Simulation summary

Calculations on tetragonal PtRh (P4/mmm) with DFT-r2SCAN yield a G-modulus of 115 GPa, a Young's modulus (Y) of 303 GPa, a transverse contraction ratio of 0.32, a D_calc of 17.1 g cm⁻³, a K of 279 GPa and a universal anisotropic index of 0.20.

Calculations on triclinic C12H28O4P2S4 (P-1) with DFT-HSE06 yield a calculated Eg of 4.2 eV.